DFT results

- In1 N3 Sc1 Y1 [Pmmn, No. 59], Ge atom occupying an In lattice site, 1 in 8: LDA (remark: doubtful: it includes the strain energy of another functional's geometry) substitution energy E_sub 1.2 eV
- H6 Mg2 Sr1 [P4/mmm, No. 123], Au atom occupying a Mg lattice site, 1 in 8: SCAN (remark: doubtful: it includes the strain energy of another functional's geometry) substitution energy E_sub 2.7 eV
- LiBC [P63/mmc], Cd substituting for B, 1 in 18: GGA-PBEsol substitution energy E_sub 7.9 eV
- 3R beta-CuCNS [R3m], Se substituting for Cu, 1 in 16: GGA-PBEsol substitution energy E_sub 2.4 eV
- Ba1 Mn4 P4 Y1 [P4/mmm, No. 123], Sb atom occupying a P lattice site (4-fold site), 1 in 16: r²SCAN substitution energy E_sub 1.6 eV
- Sr2CaCu2 [P4/mbm], Y substituting for Ca, 1 in 6: GGA-PBEsol substitution energy E_sub 0.3 eV
- delta-Al3Ni2 [P-3m1], Cu substituting for Al (6-fold site), 1 in 18: r²SCAN (remark: doubtful) substitution energy E_sub 1.7 eV
- Cu2 Ni1 Zn3 [P-3m1, No. 164], Ag atom occupying a Cu lattice site (site 3 of 3), 1 in 12: r2SCAN+SOC substitution energy E_sub 0.5 eV
- Cu1 Mg1 Pt1 Sc1 [F-43m, No. 216], Pd atom occupying a Pt lattice site, 1 in 8: HSE06 substitution energy E_sub 0.7 eV
- ordered ScSe0.8S0.2 [I4/m, No. 87], Cl atom occupying a Se lattice site, 1 in 12: MACE-MPA-0 (machine-learned potential) substitution energy E_sub 0.8 eV
- 3R-AgAlO2, Nb atom occupying an Al lattice site, 1 in 13: PET-MAD-S 1.6+D3(BJ) (machine-learned potential) substitution energy E_sub 2.4 eV
- Se2 Ta2 Te4 W1 [P3m1, No. 156], Br atom occupying a Se lattice site (site 1 of 2), 1 in 8: rVV10 (remark: doubtful: the cells may differ in a second way, such as a distortion that only some of them made, so their differences needn't come from the stated change) substitution energy E_sub 0.7 eV
- In1 Pt3 [C2/m, No. 12], Pb atom occupying an In lattice site, 1 in 8: SCAN+rVV10 (remark: doubtful: it includes the strain energy of another functional's geometry) substitution energy E_sub 1.8 eV
- Cu1 Ge1 S7 Y3 [P6_3, No. 173], Se atom occupying a S lattice site (site 2 of 3), 1 in 28: r2SCAN+D3(BJ)-ATM substitution energy E_sub 0.5 eV
- A15 Cr3Ge, Cd atom occupying a Ge lattice site, 1 in 8: HSE06 substitution energy E_sub 3.6 eV
- Ti6Ge2Si [P31m], Sb substituting for Si, 1 in 6: HSE06 substitution energy E_sub 1.4 eV
- BaMoO3 [R-3m], Ce substituting for Ba, 1 in 7: HSE06 substitution energy E_sub 0.4 eV
- Ge8 Si3 Sn3 [Cm, No. 8], Ga atom occupying a Ge lattice site (site 5 of 8), 1 in 16: LDA (remark: doubtful: it includes the strain energy of another functional's geometry) substitution energy E_sub 0.0 eV
- ordered In0.8Al0.2P0.6Sb0.4 [I-4m2, No. 119], Ge atom occupying a Sb lattice site, 1 in 6: SevenNet-l3i5+D3(BJ) (machine-learned potential) substitution energy E_sub 0.2 eV
- Al2 Au4 La1 Zn1 [R-3m, No. 166], Cu atom occupying a Zn lattice site, 1 in 4: r2SCAN+D3(BJ) substitution energy E_sub 0.2 eV
- ordered Hf0.5Zr0.5Al2 [F-43m, No. 216], W atom occupying a Zr lattice site, 1 in 4: LDA (remark: doubtful: it includes the strain energy of another functional's geometry) substitution energy E_sub 2.2 eV
- Cu2 Ru1 Ta1 [I4/mmm, No. 139], Ni atom occupying a Ru lattice site, 1 in 9: GGA-PBEsol substitution energy E_sub 0.3 eV
- AgAl4 [C2/m], Ge substituting for Al, 1 in 24: LDA (remark: doubtful: it includes the strain energy of another functional's geometry) substitution energy E_sub 0.3 eV
- Al1 La1 Li2 O4 [I-42m, No. 121], Mg atom occupying a Li lattice site, 1 in 8: r²SCAN substitution energy E_sub 2.3 eV
- ordered Cd0.25Hg0.75S [Pmn2_1, No. 31], Zn atom occupying a Cd lattice site, 1 in 4: GGA-PBEsol substitution energy E_sub -0.3 eV
- double perovskite La2ZnTiO6, Sc atom occupying a La lattice site, 1 in 8: SOGGA11 (remark: doubtful: it includes the strain energy of another functional's geometry) substitution energy E_sub 0.7 eV
- Hf2 Pd1 Sb3 [P-4m2, No. 115], Zn atom occupying a Pd lattice site, 1 in 4: HSE06 (remark: doubtful: it includes the strain energy of another functional's geometry) substitution energy E_sub 0.6 eV
- tetradymite (Bi2Te2S) [R-3m, No. 166], Si atom occupying a Bi lattice site, 1 in 14: rVV10 substitution energy E_sub 1.4 eV
- Co1 Ta2 [I4/mcm, No. 140], Mo atom occupying a Co lattice site, 1 in 8: AM05 (remark: doubtful: it includes the strain energy of another functional's geometry) substitution energy E_sub 2.2 eV
- Mn1 Ni3 S4 [P-43m, No. 215], Cr atom occupying a Mn lattice site, 1 in 4: PET-OMat-S (machine-learned potential) substitution energy E_sub -0.5 eV
- K2PbO2 [P-1], F substituting for O (site 1 of 4), 1 in 16: SevenNet-0 (machine-learned potential) substitution energy E_sub -1.8 eV
- rock-salt TiN [Fm-3m, No. 225], Ni atom occupying a Ti lattice site, 1 in 16: r²SCAN substitution energy E_sub 4.4 eV